First-principles data

The N_O–Sn_Hf pair in monoclinic HfO2 [P2_1/c] (charge +4, at a 3-fold site of O, C1 symmetry) was studied in PBEsol at r2SCAN's lattice, where its average distance between the defect N atom and 2 neighboring O atoms equals 1.363 Å.